DFT results

Crystal; Space group; System; Method; Result
KInS2; R-3m; temperature: 300; Boltzmann equation in PET-MAD (on a structure that the potential relaxed and DFT didn't); "mean lattice thermal conductivity at 300 K by the Boltzmann equation in a learned potential 2.90 W/(m K); lattice thermal conductivity in its best direction at 300 K by the Boltzmann equation in a learned potential 3.20 W/(m K); lattice thermal conductivity in its worst direction at 300 K by the Boltzmann equation in a learned potential 2.20 W/(m K); ratio of the best direction's lattice thermal conductivity to the worst's at 300 K by the Boltzmann equation in a learned potential 1.44; mean lattice thermal conductivity with one isotope of each element at 300 K by the Boltzmann equation in a learned potential 2.90 W/(m K); mean width of the phonons, as a share of their frequency, at 300 K by the Boltzmann equation in a learned potential 3.7 %"
VO₂F; Cc; -; r2SCAN, static, by perturbation theory; "powder's static d 25.74 pm/V; static d for like polarisations in the best direction 39.81 pm/V"
Lu₂S; P3̄m1; -; r2SCAN meta-GGA; energy of formation -1.38 eV per atom
ZnBe₃Se₄; P4̄3m; -; r2SCAN meta-GGA; "electronic permittivity 5.77; lowest optical vibration at Γ 107 cm⁻¹; highest vibration at Γ, with the longitudinal shift 564 cm⁻¹; polar coupling factor 1/ε∞ − 1/ε0 0.0498"